DFT results

We ran PBEsol on r2SCAN geometries on Al solute in titanium nitride (TiN) (space group Fm-3m) (chemical potentials bounded by the elemental phases or spontaneous vacancy formation, competing compounds not considered) (remark: the same calculation in r2SCAN missed its lab check) and found that its activation energy for Ti-vacancy-mediated diffusion at equilibrium under Ti-rich conditions, referenced to the most stable site is 6.36 eV, its Ti-rich equilibrium activation enthalpy of diffusion via V_N, with its most stable site as the zero of energy is 7.39 eV, its N-rich equilibrium activation enthalpy of diffusion via V_Ti, with its most stable site as the zero of energy is 3.82 eV and its activation energy for N-vacancy-mediated diffusion at equilibrium under N-rich conditions, referenced to the most stable site is 15.00 eV.

When Cu solute in titanium carbide (TiC) (space group Fm-3m) (chemical potentials bounded by the elemental phases or spontaneous vacancy formation, competing compounds not considered) is calculated with optB86b-vdW on r2SCAN geometries (remark: the same calculation in r2SCAN missed its lab check; this route is in doubt), the activation energy for Ti-vacancy-mediated diffusion at equilibrium under Ti-rich conditions, referenced to the most stable site is 10.20 eV and the C-rich equilibrium activation enthalpy of diffusion via V_Ti, with its most stable site as the zero of energy is 7.61 eV.

When dissolved Ru in TiSi2 (space group Fddd) (rich limits set by the pure elements or spontaneous vacancies, ignoring other compounds) is calculated with PBEsol on r2SCAN geometries (remark: the same calculation in r2SCAN missed its lab check; this route is in doubt), the activation energy for Ti-vacancy-mediated diffusion at equilibrium under Ti-rich conditions, referenced to the most stable site is 8.05 eV and the Si-rich equilibrium activation enthalpy of diffusion via V_Ti, with its most stable site as the zero of energy is 6.04 eV.

When dissolved W in RuTi (space group Pm-3m) (rich limits set by the pure elements or spontaneous vacancies, ignoring other compounds) is calculated with DFT-r2SCAN (remark: this method missed its lab check), the Ru-rich equilibrium activation enthalpy of diffusion via V_Ti, with its most stable site as the zero of energy is 5.64 eV and the activation energy for Ti-vacancy-mediated diffusion at equilibrium under Ti-rich conditions, referenced to the most stable site is 9.39 eV.

When Mo solute in dititanium nitride (Ti2N) (space group P42/mnm) (chemical potentials bounded by the elemental phases or spontaneous vacancy formation, competing compounds not considered) is calculated with DFT-r2SCAN (remark: this method missed its lab check), the activation energy for Ti-vacancy-mediated diffusion at equilibrium under Ti-rich conditions, referenced to the most stable site is 6.88 eV and the N-rich equilibrium activation enthalpy of diffusion via V_Ti, with its most stable site as the zero of energy is 4.68 eV.

When Mo solute in pentatitanium trisilicide (Ti5Si3) (space group P63/mcm) (chemical potentials bounded by the elemental phases or spontaneous vacancy formation, competing compounds not considered) is calculated with RPBE on r2SCAN geometries (remark: the same calculation in r2SCAN missed its lab check; this route is in doubt), the activation energy for Ti-vacancy-mediated diffusion at equilibrium under Ti-rich conditions, referenced to the most stable site is 5.53 eV and the Si-rich equilibrium activation enthalpy of diffusion via V_Ti, with its most stable site as the zero of energy is 4.33 eV.

We ran DFT-r2SCAN on Mo solute in titanium diboride (TiB2) (space group P6/mmm) (chemical potentials bounded by the elemental phases or spontaneous vacancy formation, competing compounds not considered) (remark: this method missed its lab check; may not be converged with the cell's size; this route is in doubt) and found that its activation energy for Ti-vacancy-mediated diffusion at equilibrium under Ti-rich conditions, referenced to the most stable site is 11.94 eV and its B-rich equilibrium activation enthalpy of diffusion via V_Ti, with its most stable site as the zero of energy is 8.58 eV.